Computed values

Task: estimate the PBE+D4 result for ordered InSe0.5S0.5 (space group P-6m2).
Answer: elastic constant C13 14.88 GPa, elastic constant C33 41.49 GPa and elastic constant C44 12.13 GPa